Task: estimate the ωB97M-V//ωB97X-D3(BJ) result for gaseous PtO(CH3)2(CO).
Answer: relative energy of the triplet state (singlet taken as zero) 42.8 kJ/mol

Q: What does G0W0@ωB97X-D3(BJ)//ωB97X-D3(BJ) give for gaseous SiI(OMe)2 (name: iododimethoxosilicon) (remark: not checked against measurements)?
A: The electron binding energy of occupied level 7, numbered downward from the highest with degenerate levels taken together is 12.2 eV, the electron binding energy of occupied level 8, numbered downward from the highest with degenerate levels taken together is 12.3 eV, the electron binding energy of occupied level 9, numbered downward from the highest with degenerate levels taken together is 12.6 eV, the electron binding energy of occupied level 10, numbered downward from the highest with degenerate levels taken together is 13.5 eV, the electron binding energy of occupied level 11, numbered downward from the highest with degenerate levels taken together is 13.9 eV and the electron binding energy of occupied level 12, numbered downward from the highest with degenerate levels taken together is 15.4 eV.